DFT results

WNb2TaO8 (Imm2) was studied in PBEsol+DMFT, where its largest screened d-shell local moment in the paramagnetic phase equals 0.176 μ_B, its maximum instantaneous local moment of a d shell equals 1.461 μ_B and its quasiparticle mass enhancement factor m*/mb equals 1.133.